| crystal | space group | case | method | result |
|---|---|---|---|---|
| CuIn5Te8 | I-4m2, #119 | - | r2SCAN+rVV10 | net spin moment 0.0 μB per atom |
| AsScSe3 | R3m, #160 | temperature: 300 | r2SCAN+rVV10 | lattice thermal conductivity along the c axis at 300 K (BTE, r2SCAN) 0.91 W/m·K |
| Ba6Hf5NiO18 | R-3m, #166 | - | r2SCAN+rVV10 | formation energy from the elements -3.4 eV per atom |
| C2GeV3 | P63/mmc, #194 | - | r²SCAN | net spin moment 0.0 μB per atom |
| GeIn2N4Zn | I-4, #82 | - | r2SCAN+rVV10 | computed electronic band gap 0.7 eV |
| LaTe4Y5 | R-3m, #166 | - | r2SCAN+rVV10 | formation energy from the elements -1.2 eV per atom |
| BaBiSe3 | P212121, #19 | (101) face | r²SCAN | specific surface energy 0.4 J/m^2 |
| Mo2O7Si2 | P21/c, #14 | - | r2SCAN+U | formation energy from the elements -2.6 eV per atom |
| BNNb2 | Cmcm, #63 | spin-orbit: if heavy | isotropic Eliashberg theory in r2SCAN | superconducting Tc within the isotropic approximation to Eliashberg theory 3.4 K |
| HfS2Sr | P63/mmc, #194 | - | r²SCAN | shear modulus G 57 GPa; Young modulus 142 GPa |
| ScV2MoC3H | R3m | - | r²SCAN | 300 K resistivity of 8-nm-wide square nanowires calculated with the r²SCAN functional 102.7 uOhm cm |
| HfZrO4 (HZO) | P-1, #2 | - | r²SCAN | compression modulus 198 GPa |